formula & symmetry & case & functional & remark & result & experimental value \\
\hline
BaLiBi intermetallic & P63/mmc, No. 194 & +5.4% shear strain between [0001] and [1-100] & DFT (LDA) & - & directional harmonic mean hole mass ⟨1/mh*⟩⁻¹ 0.125 m_e & - \\
lead oxide (Pb3O4) & Pbam, No. 55 & at 9 GPa & DFT-r2SCAN & - & directional harmonic mean hole mass ⟨1/mh*⟩⁻¹ 0.303 m_e & - \\
CsHI2 & I4/mcm, No. 140 & -1.5% uniaxial strain along [100], other dimensions held & r2SCAN+SOC & - & directional harmonic mean hole mass ⟨1/mh*⟩⁻¹ 0.788 m_e; strain-induced change in total energy 0.484 meV per atom; applied uniaxial stress (σ > 0 for tension) -0.245 GPa & - \\
BiTaO4 & Cmc21 & - & BEEF-vdW & - & directional harmonic mean hole mass ⟨1/mh*⟩⁻¹ 1.418 m_e & - \\
CdBH5 & C2/c, No. 15 & on the lattice of ZnBH5 & DFT-r2SCAN & - & directional harmonic mean hole mass ⟨1/mh*⟩⁻¹ 0.734 m_e & - \\
thallium ytterbium selenide (TlYbSe2) & P63/mmc, No. 194 & on the lattice of CsYbSe2 & DFT-PBEsol & 4f levels left out & directional harmonic mean hole mass ⟨1/mh*⟩⁻¹ 0.298 m_e & - \\
HgAlInS2Te2 & C2, No. 5 & - & PBEsol+D3(BJ) & - & directional harmonic mean hole mass ⟨1/mh*⟩⁻¹ 0.220 m_e & - \\
C6H9N3S2 & P21, No. 4 & +1.2% biaxial strain in the (001) plane & r2SCAN+D3(BJ)-ATM & doubtful & directional harmonic mean hole mass ⟨1/mh*⟩⁻¹ 9.027 m_e & - \\
87R-SiC & - & +1.6% biaxial strain in the (0001) plane & GFN1-xTB (tight binding) & doubtful: the result may have an error that comes from the set-up or the analysis & directional harmonic mean hole mass ⟨1/mh*⟩⁻¹ 0.876 m_e & unstrained SiC (α, hexagonal, P63mc): hole mass 1 m_e \\
C16H6Cl2N4 & P21/c & at 1.5 GPa & rVV10 & - & directional harmonic mean hole mass ⟨1/mh*⟩⁻¹ 2.316 m_e & - \\
K2CdZnF6 & Fm-3m & - & DFT-r2SCAN & doubtful & directional harmonic mean hole mass ⟨1/mh*⟩⁻¹ 1.077 m_e & - \\
CdAl4Sb4Se & R3m, No. 160 & -2.4% uniaxial strain along [11-20] & TASK & - & directional harmonic mean hole mass ⟨1/mh*⟩⁻¹ 0.269 m_e & - \\
Li2C2N2SeS & Pm & - & DFT-r2SCAN & - & directional harmonic mean hole mass ⟨1/mh*⟩⁻¹ 1.323 m_e & - \\
ZrTiGe2O8 & I-4, No. 82 & +2.4% biaxial strain in the (001) plane, other dimensions held & DFT-PBEsol & - & directional harmonic mean hole mass ⟨1/mh*⟩⁻¹ 0.975 m_e; strain-induced change in total energy 20.19 meV per atom; mean in-plane stress σ∥ (positive = tensile) 12.91 GPa & - \\
SrPb4Se4S & Immm & -1% biaxial strain in the (100) plane & DFT-r2SCAN & doubtful & directional harmonic mean hole mass ⟨1/mh*⟩⁻¹ 0.192 m_e & - \\
Cd6MgZnS6Se2 & Fmm2, No. 42 & - & AK13 & - & directional harmonic mean hole mass ⟨1/mh*⟩⁻¹ 0.638 m_e & - \\
lead tin telluride (Pb3SnTe4) & C2/m, No. 12 & - & DFT-r2SCAN & doubtful & directional harmonic mean hole mass ⟨1/mh*⟩⁻¹ 0.109 m_e & - \\
C4H10N2O2 & Pnma, No. 62 & +1.6% biaxial strain in the (100) plane & r2SCAN+D3(BJ) & - & directional harmonic mean hole mass ⟨1/mh*⟩⁻¹ 3.315 m_e & - \\
Zn2HgSe2Te & Cm, No. 8 & - & DFT-PBEsol & doubtful: the gap is so narrow that the bands may be inverted & directional harmonic mean hole mass ⟨1/mh*⟩⁻¹ 0.085 m_e & - \\
zinc oxide (ZnO) & R3m, No. 160 & -3% biaxial strain in the (10-10) plane & PBEsol+D3 & - & directional harmonic mean hole mass ⟨1/mh*⟩⁻¹ 0.437 m_e & unstrained ZnO (P63mc): hole mass 0.59 m_e (overall value) \\
mercury zinc telluride (HgZn4Te5) & R3m, No. 160 & +1% uniaxial strain along [0001] & DFT-r2SCAN & - & directional harmonic mean hole mass ⟨1/mh*⟩⁻¹ 0.236 m_e; strain-induced change in total energy 0.669 meV per atom; applied uniaxial stress (σ > 0 for tension) 0.767 GPa & - \\
AgCN & R3m & +1% biaxial strain in the (11-20) plane & mTASK & - & directional harmonic mean hole mass ⟨1/mh*⟩⁻¹ 1.889 m_e & - \\
C16H22Br6F2N2Sn & P-1 & - & DFT (LDA) & doubtful & directional harmonic mean hole mass ⟨1/mh*⟩⁻¹ 3.875 m_e & - \\
C4H6I2N2Zn & Cmcm & at 2 GPa & r2SCAN+D3(BJ) & doubtful & directional harmonic mean hole mass ⟨1/mh*⟩⁻¹ 0.871 m_e & - \\